First-principles data

GGA-PBE predicts that tetragonal lanthanum cobalt aluminum oxide La2CoAlO6 in P4/mmm (at p = 4 GPa) has a calculated band gap of 0.00 eV.
DFT-LDA gives tetragonal ordered W0.5Mo0.5O3 in P4mm ((001) plane strained biaxially by -1%) (remark: doubtful: the gap is so narrow that the bands may be crossed or inverted) a calculated band gap of 0.10 eV.